Calculations on the (110) surface of BaY4In5 [P4/mmm] (10.7 Å film) with r2SCAN yield a workfunction of 3.31 eV.
With LDA, we obtain for the (010) facet of intermetallic Y6Rh5Cu [Cmmm, #65] (14.3 Å thick film) a workfunction of 3.10 eV.
With LDA, we obtain for the (100) facet of intermetallic BaZnAl3 [I-4m2, #119] (13.4 Å thick film) a workfunction of 3.65 eV.
With r2SCAN, we obtain for the (110) facet of Sc4PS4 [I4/m, #87] (11.5 Å thick film) a workfunction of 3.67 eV.